When an O-vacancy defect near the HfO2(100) (orthorhombic)/Al2O3 (amorphous) interface (2.8 Å into the orthorhombic HfO2 from interface 2, at a site bonded to 4 Hf) is calculated with HSE06 (remark: one site in one model; this method missed its lab check; includes rebonding), the optical (-1 → -2) transition level above the o-HfO2 VBM is 6.14 eV, the reorganisation energy released in charge state -2 after vertical charge transition from -1 is 0.56 eV, the optical (-2 → -1) transition level above the o-HfO2 VBM is 4.56 eV, the reorganisation energy released in charge state -1 after vertical charge transition from -2 is 1.03 eV and the mass-weighted atomic displacement on charge capture or emission, ΔQ (-1/-2) is 6.8 amu^½ Å.